{"formula": "Ba2NCl", "sg": "R-3m", "xc": "PET-OMAD-S (machine-learned potential)", "VRH shear modulus G [GPa]": 18.02, "isotropic Young's modulus in the Voigt–Reuss–Hill (VRH) scheme [GPa]": 46.94, "elastic stiffness constant C11 [GPa]": 65.52, "elastic stiffness constant C12 [GPa]": 23.12, "elastic stiffness constant C13 [GPa]": 28.32, "elastic stiffness constant C33 [GPa]": 66.42}